Calculated properties

Q: What does PBEsol give for NiPdPtFe [Cmmm, orthorhombic]?
A: The magnetization M is 1.07 μ_B/atom.